Calculated properties

[Stillinger-Weber (force field)] ordered CdS₀.₂Se₀.₈ (I4̄m2): elastic constant C44 = 37.64 GPa, Poisson's ratio (Hill average) = 0.250, longitudinal speed of sound in a polycrystal = 4.212 km/s, transverse speed of sound in a polycrystal = 2.432 km/s, elastic Debye temperature = 267.7 K
[SevenNet-l3i5 (machine-learned potential)] GdTeSe₂O (P4/nmm): elastic constant C44 = 13.76 GPa, Poisson's ratio (Hill average) = 0.336, longitudinal speed of sound in a polycrystal = 3.639 km/s, transverse speed of sound in a polycrystal = 1.808 km/s, elastic Debye temperature = 212.7 K
[PET-OMat-S (machine-learned potential)] GaAl4P4Sb (R3m): elastic constant C44 = 37.02 GPa, Poisson's ratio (Hill average) = 0.261, Vickers hardness (empirical estimate) = 6.047 GPa, longitudinal speed of sound in a polycrystal = 6.293 km/s, transverse speed of sound in a polycrystal = 3.578 km/s, elastic Debye temperature = 419.6 K
[PET-MAD-S 1.6 (machine-learned potential)] MgCuP (P4/nmm): elastic constant C44 = 62.46 GPa, Poisson's ratio (Hill average) = 0.281, longitudinal speed of sound in a polycrystal = 5.967 km/s, transverse speed of sound in a polycrystal = 3.291 km/s, elastic Debye temperature = 443.9 K
[SevenNet-l3i5 (machine-learned potential)] Al₃Ga₂N₄As (R3m) (remark: doubtful: it relaxed to a cell whose proportions differ from the given one's by over 8%): elastic constant C44 = 27.58 GPa, Poisson's ratio (Hill average) = 0.333, longitudinal speed of sound in a polycrystal = 6.333 km/s, transverse speed of sound in a polycrystal = 3.170 km/s, elastic Debye temperature = 456.2 K
[PBEsol] InAl₂NAs₂ (P3m1): elastic constant C44 = 31.61 GPa, Poisson's ratio (Hill average) = 0.304, Vickers hardness (empirical estimate) = 5.629 GPa, longitudinal speed of sound in a polycrystal = 5.370 km/s, transverse speed of sound in a polycrystal = 2.850 km/s, elastic Debye temperature = 349.0 K
[r2SCAN] SrErIr₄ (F4̄3m): elastic constant C44 = 73.90 GPa, largest spin moment on one atom = 2.911 μB, Poisson's ratio (Hill average) = 0.348, longitudinal speed of sound in a polycrystal = 4.190 km/s, transverse speed of sound in a polycrystal = 2.023 km/s, elastic Debye temperature = 257.1 K
[PET-OMAD-S (machine-learned potential)] ordered InAs₀.₈Sb₀.₂ (R3m): elastic constant C44 = 20.40 GPa, Poisson's ratio (Hill average) = 0.297, Vickers hardness (empirical estimate) = 3.474 GPa, longitudinal speed of sound in a polycrystal = 3.770 km/s, transverse speed of sound in a polycrystal = 2.026 km/s, elastic Debye temperature = 218.0 K
[PET-OMat-S (machine-learned potential)] BaCaSbBr (R3̄m): elastic constant C44 = 17.38 GPa, Poisson's ratio (Hill average) = 0.297, longitudinal speed of sound in a polycrystal = 3.286 km/s, transverse speed of sound in a polycrystal = 1.766 km/s, elastic Debye temperature = 172.4 K
[PET-OMat-S (machine-learned potential)] HfVGa (P4/nmm): elastic constant C44 = 80.97 GPa, Poisson's ratio (Hill average) = 0.350
[PET-OMAD-S+D3(BJ) (machine-learned potential)] Mg₂CdZnTe₄ (I4̄2m): elastic constant C44 = 17.74 GPa, Poisson's ratio (Hill average) = 0.361, longitudinal speed of sound in a polycrystal = 3.509 km/s, transverse speed of sound in a polycrystal = 1.635 km/s, elastic Debye temperature = 174.6 K
[PET-MAD-S 1.6 (machine-learned potential)] YAlCO (P63mc): elastic constant C44 = 110.3 GPa, Poisson's ratio (Hill average) = 0.230, longitudinal speed of sound in a polycrystal = 8.113 km/s, transverse speed of sound in a polycrystal = 4.803 km/s, elastic Debye temperature = 666.0 K
[MACE-MPA-0 (machine-learned potential)] BaSr₂ZnSi₂O₈ (P3̄m1): elastic constant C44 = 40.54 GPa, Poisson's ratio (Hill average) = 0.304, longitudinal speed of sound in a polycrystal = 5.809 km/s, transverse speed of sound in a polycrystal = 3.083 km/s, elastic Debye temperature = 428.8 K
[PET-MAD-S 1.6 (machine-learned potential)] BaPtH₂ (R3̄m): elastic constant C44 = 12.49 GPa, Poisson's ratio (Hill average) = 0.311, longitudinal speed of sound in a polycrystal = 2.737 km/s, transverse speed of sound in a polycrystal = 1.434 km/s, elastic Debye temperature = 180.8 K
[PET-OMAD-S (machine-learned potential)] TlGaS₂ (I4/mcm): elastic constant C44 = 5.48 GPa, Poisson's ratio (Hill average) = 0.303, longitudinal speed of sound in a polycrystal = 2.853 km/s, transverse speed of sound in a polycrystal = 1.517 km/s, elastic Debye temperature = 173.9 K
[MACE-MPA-0 (machine-learned potential)] HfRu₂Si₂ (I4/mmm): elastic constant C44 = 39.19 GPa, Poisson's ratio (Hill average) = 0.349, longitudinal speed of sound in a polycrystal = 5.612 km/s, transverse speed of sound in a polycrystal = 2.702 km/s, elastic Debye temperature = 361.0 K
[MACE-MPA-0 (machine-learned potential)] MgTi₄AlC₂ (P6̄m2): elastic constant C44 = 53.34 GPa, Poisson's ratio (Hill average) = 0.281
[PET-OMat-S (machine-learned potential)] In₄P₂AsSb (R3m): elastic constant C44 = 21.99 GPa, Poisson's ratio (Hill average) = 0.284, Vickers hardness (empirical estimate) = 3.588 GPa, longitudinal speed of sound in a polycrystal = 3.958 km/s, transverse speed of sound in a polycrystal = 2.174 km/s, elastic Debye temperature = 233.1 K
[PET-OMat-S (machine-learned potential)] RbScGeBr₆ (P312): elastic constant C44 = 4.35 GPa, highest zone-centre vibration of the computed cell = 240.5 cm⁻¹, Poisson's ratio (Hill average) = 0.328, longitudinal speed of sound in a polycrystal = 2.316 km/s, transverse speed of sound in a polycrystal = 1.171 km/s, elastic Debye temperature = 116.2 K
[EAM (force field)] WTaAl₁₀ (P312): elastic constant C44 = 13.77 GPa, Poisson's ratio (Hill average) = 0.375, longitudinal speed of sound in a polycrystal = 4.269 km/s, transverse speed of sound in a polycrystal = 1.907 km/s, elastic Debye temperature = 249.8 K
[SevenNet-0 (machine-learned potential)] AgCu₂Sn₄ (R3̄m): elastic constant C44 = 17.24 GPa, Poisson's ratio (Hill average) = 0.405, longitudinal speed of sound in a polycrystal = 3.245 km/s, transverse speed of sound in a polycrystal = 1.294 km/s, elastic Debye temperature = 155.8 K
[MACE-MPA-0 (machine-learned potential)] BaIr2Ru (R3m): elastic constant C44 = 14.68 GPa, Poisson's ratio (Hill average) = 0.319
[PET-OMat-S (machine-learned potential)] BaPdZn₂Si (I4mm): elastic constant C44 = 27.69 GPa, Poisson's ratio (Hill average) = 0.334, longitudinal speed of sound in a polycrystal = 3.837 km/s, transverse speed of sound in a polycrystal = 1.918 km/s, elastic Debye temperature = 231.1 K
[PBEsol] Zr₂Cd₃ (P4/nmm): elastic constant C44 = 63.49 GPa, Poisson's ratio (Hill average) = 0.313, longitudinal speed of sound in a polycrystal = 4.130 km/s, transverse speed of sound in a polycrystal = 2.156 km/s, elastic Debye temperature = 261.5 K